Simulation summary

compound, symmetry, system, functional, remark, result
the reaction Ti(CH3NCH2)(N(CH3)2)Cl2* → Ti(N(CH3)2)Cl2* + CH3NCH2* on Si-terminated C54-TiSi2(111), -, -, RPBE//rev-vdW-DF2, "only an estimate, as no saddle converged", forward activation barrier from the adsorbed reactant 0.63 eV
monoclinic zirconium dioxide, P2₁/c, "Ti substitutional on Zr, charge -2, spin 1, about C1 symmetry, nucleus: O with 2 Zr at 1.98 to 2.06 Å and 1 Ti at 2.15 Å, 2.15 Å from the atom with the most spin", HSE06 hybrid DFT, -, Fermi contact hyperfine coupling a_iso of ¹⁷O 3.41 MHz; anisotropic ¹⁷O hyperfine coupling constant b (A∥ = a + 2b) 0.31 MHz; C_Q(¹⁷O) -0.52 MHz; η_EFG 0.64; Voronoi spin population of the atom 0.039 electrons; integrated s spin density inside the atomic PAW sphere -0.001 electrons
dissociation of adsorbed HF into adsorbed F and H on Si-terminated Mo₃Si(110), -, -, optB88-vdW//rev-vdW-DF2, the same calculation in rev-vdW-DF2 missed its lab check, forward activation barrier from the adsorbed reactant 0.35 eV; transition-state energy relative to the gas-phase reactant 0.10 eV
MoSi2, I4/mmm, "Ag migration by the vacancy mechanism, on Si's site, paired with a vacancy of Si, rich limits set by the pure elements or spontaneous vacancies, ignoring other compounds", RPBE on r²SCAN geometries, the same calculation in r2SCAN missed its lab check; may not be converged with the cell's size; diffusion in real samples may be far faster, "E_a for diffusion, equilibrium c_v, Mo-rich 2.38 eV; E_a for diffusion, equilibrium c_v, Si-rich 3.07 eV"
bare Mo(110), -, "reaction Mo(MeCp)(CO)2(NO) → O* + C8H7MoNO2* (Mo(MeCp)(CO)2(NO) = dicarbonyl(methylcyclopentadienyl)(nitrosyl)molybdenum) at a full inhibitor layer of butanethiol (bound by BuSH → C4H9S* + ½ H2; 5.9 per nm²), 1.54 nm² cell", r²SCAN+rVV10, not checked against measurements; the top may be a constrained point on the way into the layer, "apparent activation energy relative to the separated reactants 3.40 eV; ΔE_TS, inhibited minus uninhibited surface, each at its best site 10.18 eV"
unsupported (001) nanosheet comprising 2 cationic layers of orthorhombic Pca21-HfO₂, -, "1×2 slab, polar c axis, 1 extra O²⁻ on the as-cut positive face and as many missing from the as-cut negative face per 52 Å² cell", HSE06 on r²SCAN+rVV10 geometries, "not checked against measurements; the film left that phase as it relaxed, and what it became depends on the search; the k-mesh can miss a band edge", ionization energy (IE) of the surface toward which the polarization points 8.94 eV; IE of the P⁻ face 8.94 eV; electron affinity (positive polarization face) 3.41 eV; electron affinity χ of the negatively poled surface 3.41 eV; computed E_g (counting any surface states) 5.52 eV
Li adatom on free-standing 1H-MoTe₂ monolayer with a Mo monovacancy, -, "adsorption configuration, supercell of 62 atoms excluding the adatom", r²SCAN+rVV10, -, highest occupied molecular orbital (HOMO) energy with respect to the vacuum on the atom's side of the sheet -4.52 eV; lowest unoccupied molecular orbital (LUMO) energy with respect to the vacuum on the atom's side of the sheet -3.98 eV
amorphous gallium-zinc oxide (1:1 Ga:Zn), -, "Ga atom (with a share of the trapped electrons; neighbours O at 1.93, 1.94 and 1.95 Å; nearest metal Zn at 2.51 Å; 1.57 Å from the defect) at an O vacancy (charge 0; the missing O was bonded to 2 Ga and 1 Zn; nearest metals Zn at 1.6 Å, Ga at 1.6 Å, Ga at 2.7 Å, Zn at 3.7 Å and Ga at 3.7 Å)", r2SCAN meta-GGA, a learned potential made the glass, increase in s-electron count within the atomic sphere relative to the same atom without the defect 0.13
diamond cubic silicon, Fd3̄m, "Au–C defect pair (Au(Si)–Cᵢ), charge 0, spin 3/2, about Cs symmetry, nucleus: Si with 4 Si at 2.32 to 2.36 Å, 3.39 Å from the atom with the most spin, mean of 2 alike", DD-PBE0 on HSE06 geometries, a state with opposed spins is lower; the ground state is unsure, Voronoi spin population of the atom 0.076 electrons
face-centered cubic random alloy of composition Ag₀.₅Pd₀.₅, -, -, r2SCAN meta-GGA, -, unit cell parameter a 4.001 Å; Ag-Ag bond length (average) 2.848 Å; mean d(Ag-Pd) 2.828 Å; Pd-Pd bond length (average) 2.814 Å
ScOs₃B₄, Cmcm, "geometry optimized at the r²SCAN level, axis convention a < c < b", LAK + Boltzmann transport with a constant relaxation time, "the same calculation in r2SCAN missed its lab check on Hall coefficients for a constant mean free path; the mean Hall coefficient's sign depends on the scattering that is assumed; so anisotropic that a polycrystal's value can lie far from the mean; numerically unsure, as it hardly conducts in one direction", "ordinary R_H at 295 K (H ∥ a, low-field limit, negative if electron-like) 3.68 ×10⁻¹⁰ m³/C; ordinary Hall coefficient for B ∥ b and ω_cτ ≪ 1 at 295 K (R_H < 0 for electrons) -1.86 ×10⁻¹⁰ m³/C; initial slope dρ_H/dB of the ordinary Hall resistivity at 295 K for B ∥ c (negative if electron-like) -10.9 ×10⁻¹⁰ m³/C; low-field ordinary Hall constant at 295 K, averaged over field directions (positive if hole-like) -3.03 ×10⁻¹⁰ m³/C"
Ga-O bond breaking by HF₂⁻(aq) in Ga₂O₃ modeled as a Ga(OH)₂(H₂O)-OGa(OH)₂(H₂O) cluster, -, "with 3 extra explicit water molecules and 1 M etchant, route where the new group first attaches to the metal", PBE0-D3(BJ)/SMD//B3LYP-D4, "this method missed its lab check; in ωB97M-V/SMD it lies below a neighboring minimum, so is no barrier from that side; includes the metal's uptake of water; the metal may hold too few waters; forms with a further bridge, which can be much lower, were left out", "first transition-state free energy with respect to infinitely separated reactants (gallium–fluorine bond formation and hydrogen transfer, 25 °C) 8.5 kJ/mol; free energy of the second transition state (Ga–F bond formation and hydrogen transfer) with respect to the isolated reactants at 25 °C -9.5 kJ/mol; ΔG‡ for Ga-O bond cleavage via TS3 measured from the separated reactants at 25 °C -14.3 kJ/mol"
amorphous In2O3, -, "In atom (bonded to 5 O; to 6 O without the defect; 2.74 Å from the defect) at interstitial H (charge +1; as a hydroxyl; nearest metals In at 2.5 Å, In at 2.6 Å, In at 2.7 Å, In at 2.7 Å and In at 2.7 Å)", r2SCAN meta-GGA, "not checked against measurements; a learned potential made the glass; without the cell's charged background, about 0.2 eV higher per unit of positive charge; with the core hole its sign may differ", "In 1s binding energy shift in the initial-state approximation, relative to the In mean in the pristine film 0.23 eV; In 1s BE shift (initial state only, same atom, defective minus pristine) 0.11 eV"
wurtzite aluminum nitride, P6₃mc, "Ag substitutional on Al, q = -2, n_def = 1 × 10²⁰ cm⁻³, no scattering by free carriers", HSE06 (partly with r²SCAN force constants) + T-matrix and Boltzmann transport, "the same calculation in r2SCAN missed its lab check on dopants that give free carriers; the defect's scattering is probably a little low; from a small supercell, whose images affect the defect strongly", mean defect-induced phonon scattering rate at 2 THz 9.3 ns⁻¹; mean defect-induced phonon scattering rate at 3 THz 330 ns⁻¹; mean defect-induced phonon scattering rate at 4 THz 47 ns⁻¹; mean defect-induced phonon scattering rate at 6 THz 71 ns⁻¹; mean defect-induced phonon scattering rate at 8 THz 140 ns⁻¹; mean defect-induced phonon scattering rate at 12 THz 150 ns⁻¹
cubic boron arsenide, -, "N substitutional on As, charge-neutral", HSE06 (partly with r²SCAN force constants) + T-matrix and Boltzmann transport, the same calculation in r2SCAN missed its lab check, "κ_ph (T = 300 K, n_def = 1 × 10¹⁷ cm⁻³) 1600 W m⁻¹ K⁻¹; κ_L at 300 K with 1 × 10¹⁸ defects/cm³ 1400 W m⁻¹ K⁻¹; phonon contribution to the thermal conductivity at 300 K with 1 × 10¹⁹ defects per cm³ 733 W m⁻¹ K⁻¹; lattice thermal conductivity (LTC) with 1 × 10^20 defects/cm^3 at T = 300 K 235 W m⁻¹ K⁻¹; k_L (300 K, defect conc. 1e21 cm⁻³) 86.0 W m⁻¹ K⁻¹"
[MoO₃(H₂SiO₄)]2- in aqueous media, -, "tetrahedral, singlet, ligand bound by 1 O, protonated at O ×2; ligand, in any protonation state: silicate", B3LYP-D4/C-PCM with no outer waters, -, r(Mo–O_lig) 1.882 Å; length of the terminal Mo–oxo bond 1.741 Å
β-Si₃N₄(0001) functionalized with NH₂ at 6.0/nm² and NH at 6.0/nm², -, "band of the symmetric Si-H stretch of SiH2 bonded to I and N (one mode per cell) at the reacting site after the step N-H* + SiH2I2 → N-SiH2I* + HI, simulation cell of 1.5 nm²", DFT (PBEsol), the product may have lower forms, mean bond distance of the stretching bonds 1.494 Å
hydroxyl-terminated hexagonal La₂O₃(0001) with a surface OH density of 10.0 nm⁻², -, "surface O atom (bonded to 3 La, and to Hf of the adsorbate; 0.9 Å below the adsorbate-free surface's top heavy atom) beside the adsorbed product of the step O-H* + HfCl4 → O-HfCl3* + HCl, coverage 0.83 × 10¹⁴ cm⁻²", HSE06 ΔSCF on r²SCAN+rVV10 geometries, "its lab check passed, but had no case like this; one of several forms of this termination; the surface is metastable, as it has a lower form; the substrate's O line converged slowly; the product may have lower forms; a little less sure, as it converged slowly", ΔBE(O 1s) vs. the substrate peak 1.07 eV
an extra Mo atom in amorphous HfSiO4, -, mean over cells' lowest sites, HSE06 on r²SCAN geometries, not checked against measurements; a learned potential made the glass, trap level E_t − E_v (3+/4+) 1.57 eV; trap level E_t − E_v (2+/3+) 2.85 eV; trap level E_t − E_v (+/2+) 3.97 eV
Si vacancy defect near the (001) Si/HfO₂ interface, -, "1.7 Å into the Si from interface 1, the upper (001) face of Si against HfO2, at a site bonded to 4 Si, Fermi level at the VBM of Si, against Si", HISS, one site in one model; not converged with the cell's size; not checked against measurements, E_f (q = 0) 4.17 eV; E_f (q = -1) 4.91 eV
Ni5Sb2, C2/m, "r2SCAN structure, axes b < c < a", DFT (PBEsol), -, constant-mean-free-path ρλ (harmonic mean over the three principal axes) 10.1 ×10⁻¹⁶ Ω m²
Cu (copper), Fm3̄m, "Si randomly substituted for Cu, 12.0 defects per 100 lattice sites", DFT (PBEsol), -, shortest Si–Si distance 2.57 Å; minimum Si–Cu nearest-neighbor distance 2.39 Å; shortest Cu–Cu distance 2.47 Å
dissociative electron capture by gaseous SO₂ to give SO + O⁻, -, -, CCSD(T)//ωB97X-D3(BJ), not checked against measurements, thermodynamic energy threshold E_thr at 0 K 4.12 eV
amorphous In-Ga-Zn oxide (In:Ga:Zn = 3:2:1), -, "In atom (neighbours O at 2.13, 2.17, 2.23, 2.25, 2.27 and 2.29 Å; nearest metal Ga at 3.16 Å; 5.07 Å from the defect) at an O vacancy (charge +1; the missing O was bonded to 1 In, 2 Ga and 1 Zn; nearest metals In at 2.0 Å, Ga at 2.0 Å, Zn at 2.5 Å, Ga at 2.5 Å and Ga at 3.5 Å)", LAK on r²SCAN geometries, not checked against measurements; a learned potential made the glass; the isotropic part lacks core polarization; this form is never the stable one in HSE06, A_iso(¹¹⁵In) 24.4 MHz; A_min(¹¹⁵In) (hyperfine principal value of smallest magnitude) 23.2 MHz; middle eigenvalue of the In-115 hyperfine matrix (ordered by magnitude) 23.6 MHz; ¹¹⁵In hyperfine coupling tensor principal component (largest in magnitude) 26.3 MHz
amorphous indium-zinc oxide (1:2 In:Zn), -, "O atom (neighbours Zn at 1.97 Å (which has 4 O), Zn at 2.00 Å (4 O), Zn at 2.02 Å (5 O), In at 2.09 Å (4 O); 3.1 Å from the defect) at an O vacancy (charge +1; the missing O was bonded to 2 In and 2 Zn; nearest metals In at 2.0 Å, Zn at 2.1 Å, In at 2.2 Å, Zn at 2.9 Å and Zn at 3.5 Å)", LAK on r²SCAN geometries, a learned potential made the glass; it may ionize in a larger cell; this form is never the stable one in HSE06, local s spin magnetization inside the PAW sphere 0.005 electrons; spin-up minus spin-down p occupancy of the atom's PAW sphere 0.038 electrons
gas-phase dissociative electron attachment e⁻ + InMe2(CF3) → InMe2⁻ + CF3, -, -, ωB97M-V//ωB97X-D3(BJ), not checked against measurements, thermodynamic energy threshold E_thr at 0 K 1.67 eV
polar orthorhombic (Pca21) HfO2 with Sr on 3.12% of the cation sites and compensating vacancies on 1.56% of the O sites, -, "stress-free, one quasi-random Hf31SrO63 cell, uniform polarization reversal with oxygen crossing the cation planes, through Pbcm", DFT (PBEsol), the same calculation in r2SCAN+rVV10 missed its lab check; real films switch at far lower fields, "forward intrinsic coercive field (maximum-slope estimate from the switching path) 18.3 MV/cm; E_c (intrinsic, max. path slope, backward) 18.4 MV/cm"
electron-impact cracking of SiF₃(NH₂) gas to SiF₂(NH₂)⁺ + F + 2e⁻, -, -, B2GP-PLYP-D3(BJ)//ωB97X-D3(BJ), not checked against measurements, thermodynamic energy threshold E_thr at 0 K 14.49 eV
a-In-Ga-Zn-O (In:Ga:Zn = 2:3:1) containing an O_i defect, -, "peroxo site (q = 0 geometry), O(1)–In 2.10/2.13 Å, O(2)–Ga 1.91 Å, O(2)–In 2.33 Å", HSE06 hybrid DFT, "a learned potential made the glass; not checked against measurements, and a related check on crystals missed; the RPA puts such levels lower in energy; one site in one model", trap depth E_c − E_t (2−/0) 1.02 eV
substitutional W_Ti at the 180° domain boundary on (100) in tetragonal BaTiO₃, -, "a and b fixed to the SrTiO₃ lattice, q = +2, defect site (0.5, 0.5, 0.5) in the paraelectric reference cell, 65 Å² of wall per defect", HSE06 on r²SCAN+rVV10 geometries, "not checked against measurements; uncorrected for its images' field, which can attract the wall", energy of attraction between the defect and the domain wall (negative if they repel) 0.002 eV; absolute value of the defect energy difference between the two domains 0.000 eV
amorphous In-Ga-Zn-O (In:Ga:Zn = 1:3:2), -, "O atom (bonded to 1 In and 2 Ga; 2.91 Å from the defect) at an O vacancy holding one H (charge -1; as H on metal; the missing O was bonded to 1 Ga and 3 Zn; nearest metals Ga at 1.6 Å, Zn at 1.6 Å, Ga at 2.0 Å, Ga at 3.2 Å and Ga at 3.3 Å)", r2SCAN meta-GGA, "such values missed their lab check; a learned potential made the glass; it may ionize in a larger cell; metals trap two of the electrons, and in HSE06 such forms are almost never as stable as charge +1; the sign means little, as η is near 1", NQCC C_Q for ¹⁷O 4.49 MHz; quadrupolar asymmetry 0.97
α-quartz silicon dioxide, P3₂21, Ir substitutional on Si, r²SCAN with HSE06 band edges, such peaks were too low in GaN, PL band maximum ħω_max for radiative capture of a VBM hole in charge state -1 3.55 eV